Computed values

formula	method	shortest adsorbate-to-substrate C–Ru bond distance [Å]	C–C bond length in the adsorbate [Å]	length of the C–O bond in the adsorbed state [Å]	length of the O–H bond in the adsorbed state [Å]
adsorbed CCOH on Ru(0001)	rev-vdW-DF2	2.00	1.43	1.35	0.98